Calculated properties

Task: estimate the r2SCAN+rVV10 result for the band of the N-H stretch of weakly hydrogen-bonded NH bonded to Mo and Si (one mode per cell) at the reacting site after the step N-H* + MoO2Cl2 → N-MoO2Cl* + HCl on NH₂/H-terminated Si(100)-(2×1) (one of each per dimer, all NH₂ on the same side of the dimer row) (cell covering 1.2 square nanometres) (remark: the product may have lower forms).
Answer: vibrational frequency in the harmonic approximation 3205 1/cm and harmonic wavenumber with deuterium substituted for hydrogen 2344 1/cm